Computed values

Formula  Space group  Method  Remark  ΔH_mix relative to Ga4AlP4As (Cm) and In4AlP4As (Cm) [meV/atom]
In3GaAlP4As  Cm  LDA  doubtful: it includes the strain energy of another functional's geometry  6.903